| Compound | Space group | System | Theory | Remark | Result |
|---|---|---|---|---|---|
| monoclinic Ge5S2Se2Te | Cm | (010)-oriented surface, 3.9 Å film | PBEsol | - | EA 3.96 eV |
| orthorhombic ordered Cd0.8Hg0.2S | Imm2 | - | MS2 | - | CBM effective mass 0.12 m_0 |
| tetragonal CoPd3 | P4/mmm | (110)-oriented surface, 7.6 Å film | r2SCAN | - | work function φ 4.83 eV |
| orthorhombic K3TaSe2Po2 | Fmm2 | point defect W_Ta, 1 in 4 | DD-RSH-CAM | - | calculated E_LUMO − E_HOMO 1.777 eV; total magnetization of the cell 1 μ_B; highest spin moment of any atom 0.835 μ_B |
| triclinic ordered ReSe0.5Te1.5 | P-1 | neutral point defect O_i, 36-atom cell, from the pure elements | r2SCAN+rVV10 | - | ΔEf -0.56 eV |
| triclinic Y8TeSeS8 | P-1 | - | LDA | - | density of electronic states g(E) within roughly 0.4 eV on either side of the Fermi level 0.371 states/eV per atom |
| tetragonal TaTi2O6 | P42/mnm | (001)-oriented surface, 17.9 Å film | r2SCAN+D3(BJ)-ATM | - | density of electronic states g(E) within roughly 0.2 eV on either side of the Fermi level 0.260 states/eV per atom; spin polarisation in the vicinity of the Fermi level 89.27 %; highest spin moment of any atom 0.514 μ_B |
| tetragonal Ca2ZnCu11Ge4 | I4/mmm | - | HSE06 | - | density of electronic states g(E) within roughly 0.4 eV on either side of the Fermi level 0.231 states/eV per atom |
| Cu4O3 | I41/amd | W substituting for Cu (4-fold site), 1 in 16 | HSE06 | doubtful: it includes the strain energy of another functional's geometry | substitution energy 1.23 eV |
| tetragonal PtAu2 | I4/mmm | - | mBEEF | - | density of electronic states g(E) within roughly 0.4 eV on either side of the Fermi level 0.477 states/eV per atom |
| tetragonal V5MnRu4 | P4/mmm | (101)-oriented surface, 11.5 Å film | HSE06 | - | calculated bandgap 0.00 eV |
| orthorhombic AgInSe2 (AISe) | Pna21 | (010)-oriented surface, 17.1 Å film | HSEsol | - | EA 4.67 eV |
| trigonal NaFeO6I | P312 | - | r2SCAN+rVV10 | - | formation enthalpy -1.09 eV atom⁻¹ |
| orthorhombic MgNi2As | Cmcm | - | r2SCAN | - | V/N 13.8 Å^3/atom |
| Sc3Ru2Co | - | slab model of the (110) surface, about 9 Å thick ({110} on the underlying cubic axes), with Mg for the outermost Co | r2SCAN | - | density of electronic states g(E) within roughly 0.2 eV on either side of the Fermi level 0.788 states/eV per atom |
| Hf3Ti2W3C4 | P3m1 | neutral Ti-on-W antisite (site 1 of 3), 48-atom cell | SG4 | - | density of electronic states g(E) within roughly 0.4 eV on either side of the Fermi level 0.736 states/eV per atom |
| tetragonal Mg2CuAl | P4mm | point defect Zn_Mg (next to 1 Al, 4 Cu and 8 Mg), 1 in 16 | r2SCAN | - | substitution energy 0.06 eV |
| Li3BaNb4O12 | Im-3 | neutral Nb vacancy, 40-atom cell | r2SCAN | - | density of electronic states g(E) within roughly 0.4 eV on either side of the Fermi level 0.730 states/eV per atom |
| hexagonal BaAuO2 | P63/mmc | (11-20)-oriented surface, 4.2 Å film | r2SCAN | - | specific surface energy 0.42 J/m2 |
| tetragonal AuAgCu2 | P4/mmm | neutral point defect v_Cu, 32-atom cell, from the pure elements | PBEsol | - | ΔEf 0.67 eV |
| triclinic Li4Tl2Al2Se3S5 | P1 | - | SCAN+rVV10 | - | calculated bandgap 2.07 eV |
| MgTl2SnTe4 | I-42m | Sb substituting for Sn, 1 in 4 | r2SCAN | - | total magnetization of the cell 1 μ_B; highest spin moment of any atom 0.131 μ_B |
| tetragonal Rh9Co2Zn | P4/mmm | neutral point defect v_Rh (site 1 of 4), 48-atom cell, from the pure elements | r2SCAN | - | ΔEf 1.60 eV |
| Ca2Zn7Cu5Ge4 | Fmm2 | - | PBEsol | - | V/N 15.6 Å^3/atom |
| rhombohedral NaZr2AsTe2 | R-3m | (11-20)-oriented surface, 4.0 Å film | PET-OMat-S (machine-learned potential) | - | specific surface energy 0.52 J/m2 |
| tetragonal Co4Pt5Zn | P4/mmm | (110)-oriented surface, 3.8 Å film | WC | doubtful: it includes the strain energy of another functional's geometry | specific surface energy 2.54 J/m2 |
| cubic PtCu3 | Pm-3m | point defect Fe_Cu, 1 in 24 | HISS | - | density of electronic states g(E) within roughly 0.4 eV on either side of the Fermi level 0.203 states/eV per atom; spin polarisation in the vicinity of the Fermi level -4.27 %; total magnetization of the cell 3.94 μ_B; highest spin moment of any atom 3.684 μ_B |
| monoclinic La2Pd2Au3 | C2/m | (001)-oriented surface, 6.7 Å film | LDA | doubtful: it includes the strain energy of another functional's geometry | specific surface energy 1.45 J/m2 |
| monoclinic Sr2PrSbO6 | P21/c | neutral point defect v_Pr, 40-atom cell | PBEsol | - | average nearest-neighbor outward relaxation at the defect site 0.075 Å; maximum atomic displacement in the host lattice 0.469 Å |
| rhombohedral Hf2Zr2C3O | R-3m | neutral point defect v_Hf, 32-atom cell | r2SCAN+SOC | - | density of electronic states g(E) within roughly 0.4 eV on either side of the Fermi level 0.165 states/eV per atom |
| orthorhombic Ni5Sn | Cmmm | - | HSE06 | - | density of electronic states g(E) within roughly 0.2 eV on either side of the Fermi level 0.271 states/eV per atom; spin polarisation in the vicinity of the Fermi level -6.05 %; highest spin moment of any atom 0.877 μ_B |
| tetragonal TiV5Mn4 | P4/mmm | (110)-oriented surface, 8.1 Å film | LDA | - | density of electronic states g(E) within roughly 0.2 eV on either side of the Fermi level 0.978 states/eV per atom |